DFT results

When monoclinic ordered Rb1.5K0.5ZnPb (Pm) is calculated with WC (remark: doubtful: the gap is so narrow that the bands may be inverted), the hole mass (harmonic mean over directions) is 0.965 m_e.
We ran r²SCAN+D3(BJ) on C34H22S4 (C2/m) (at 1 GPa) and found that its hole mass (harmonic mean over directions) is 0.992 m_e.
When monoclinic MgCdZn4O6 (Cm) is calculated with DFT (r2SCAN), the hole mass (harmonic mean over directions) is 0.665 m_e.
When rhombohedral ordered Cd0.8Zn0.2S0.2Te0.8 (R3m) is calculated with OFR2, the hole mass (harmonic mean over directions) is 0.206 m_e.
We ran DFT-PBEsol on orthorhombic Sc2S3 (Fddd) (+1.6% strain applied along the [001] axis) and found that its hole mass (harmonic mean over directions) is 0.465 m_e, its energy relative to the unstrained cell is 1.727 meV/atom and its uniaxial stress, positive in tension is 1.675 GPa.
When C2N2O6S2 (C2/c) (at 3 GPa) is calculated with r²SCAN+D3(BJ)-ATM (remark: doubtful), the hole mass (harmonic mean over directions) is 6.208 m_e.
When trigonal Yb2O2S (P-3m1) (P = 6 GPa) is calculated with r²SCAN+rVV10 (remark: 4f levels left out), the hole mass (harmonic mean over directions) is 0.885 m_e.
When AgSbS16F6 (C2/c) (at 0.5 GPa) is calculated with r²SCAN+D3(BJ)-ATM (remark: doubtful), the hole mass (harmonic mean over directions) is 4.729 m_e.
We ran AK13 on orthorhombic ordered CuScSe1.75S0.25 (Imm2) and found that its hole mass (harmonic mean over directions) is 1.331 m_e.
We ran hybrid DFT (HSE06) on Rb2TaNbO6 (Imm2) (remark: doubtful) and found that its hole mass (harmonic mean over directions) is 1.602 m_e.
We ran vdW-DF-cx on orthorhombic CH4N2Se (P21212) (remark: doubtful) and found that its hole mass (harmonic mean over directions) is 1.514 m_e.
When orthorhombic ordered Cu2MgSi0.5Ge0.5S4 (Amm2) is calculated with DFT (LDA), the hole mass (harmonic mean over directions) is 0.533 m_e.
When paraelectric thiourea (CH4N2S) (+1.2% strain applied along the [001] axis) is calculated with r²SCAN+D3(BJ) (remark: doubtful), the hole mass (harmonic mean over directions) is 1.282 m_e.
When cubic LiNbRhTl (F-43m) is calculated with DFT (r2SCAN), the hole mass (harmonic mean over directions) is 0.327 m_e, the shear modulus (Hill average) is 55.54 GPa, the Young's modulus (Hill average) is 147.9 GPa, the elastic constant C11 is 194.3 GPa and the elastic constant C12 is 122.9 GPa.
When PbCa3O4 (Pm-3m) is calculated with DFT (LDA), the hole mass (harmonic mean over directions) is 0.118 m_e.
When K2NaTa3O9 (P-3m1) is calculated with DFT (r2SCAN) (remark: doubtful), the hole mass (harmonic mean over directions) is 1.509 m_e.
We ran sX-LDA on monoclinic Cs2H2Te (C2/c) (remark: doubtful) and found that its hole mass (harmonic mean over directions) is 2.385 m_e.
When rhombohedral Cs3Rb2CuBiSb (R3m) (P = 6 GPa) is calculated with DFT-PBEsol, the hole mass (harmonic mean over directions) is 0.775 m_e.
When CH7Ga3O (P-1) is calculated with r²SCAN+D3(BJ) (remark: doubtful), the hole mass (harmonic mean over directions) is 0.893 m_e.
When MgGeAs2 (I-42d) (+2.4% biaxial strain in the (100) plane, other dimensions held) is calculated with DFT-PBEsol, the hole mass (harmonic mean over directions) is 0.103 m_e, the energy relative to the unstrained cell is 10.23 meV/atom and the mean in-plane stress, positive in tension is 2.688 GPa.
We ran rVV10 on monoclinic C6H4ClNO (P21) (remark: doubtful) and found that its hole mass (harmonic mean over directions) is 2.231 m_e.
We ran DFT (r2SCAN) on triclinic ScGaNb2O8 (P-1) (remark: doubtful) and found that its hole mass (harmonic mean over directions) is 2.976 m_e.
When rhombohedral SrAl2TiO6 (R32) (fixed SrAl2ZrO6 cell) is calculated with DFT (r2SCAN), the hole mass (harmonic mean over directions) is 1.387 m_e.
When C5H10CdN4O4S2 (P212121) (at 2 GPa) is calculated with r²SCAN+D3(BJ) (remark: doubtful: two programs disagree under rVV10), the hole mass (harmonic mean over directions) is 6.207 m_e.
We ran rVV10 on rhombohedral CS14 (R-3m) (+1.5% (0001) biaxial strain) and found that its hole mass (harmonic mean over directions) is 2.733 m_e, its energy relative to the unstrained cell is 0.815 meV/atom and its mean in-plane stress, positive in tension is 0.331 GPa.
When Na2CdGeS4 (I-42m) is calculated with AM05, the hole mass (harmonic mean over directions) is 1.443 m_e.
We ran HSEsol on triclinic C10H8Br2F2N2Pd (P-1) (P = 1 GPa) (remark: doubtful) and found that its hole mass (harmonic mean over directions) is 1.753 m_e.
We ran DFT (r2SCAN) on tetragonal Rb2CdTiO4 (I-4) (remark: doubtful) and found that its hole mass (harmonic mean over directions) is 3.551 m_e.
When triclinic C9H5N (P-1) (P = 3 GPa) is calculated with r²SCAN+D3(BJ) (remark: doubtful), the hole mass (harmonic mean over directions) is 2.500 m_e.
When GaAlBP3 (Cm) is calculated with DFT (LDA), the hole mass (harmonic mean over directions) is 0.285 m_e.
We ran DFT (r2SCAN) on rhombohedral MgLu2SiO6 (R-3) (remark: doubtful) and found that its hole mass (harmonic mean over directions) is 2.231 m_e.
When a sheet of Ge3S4Se2 (on the lattice of Sn3S4Se2) is calculated with DFT-PBEsol, the hole mass (harmonic mean over directions) is 0.378 m_e.